Calculated properties

rev-vdW-DF2 predicts that the reaction Rh(acac)(CO)₂* → Rh(acac)(CO)* + CO* on Rh(211) precovered with 7.9 NH per nm² (1.78 nm² cell, acac: acetylacetonate) (remark: the barrier may be too high, as the path starts above the reactants' lowest state; the layer rearranges into a higher form than its reference, and a lower one may exist) has a Rh-C distance in the transition state (breaking bond) of 2.29 Å, a magnitude of the transition state's imaginary frequency (rigid slab) of 191 cm-1, a net Bader charge on the adsorbate in the transition state of -0.63 e and a zero-point correction to the forward barrier of -0.05 eV.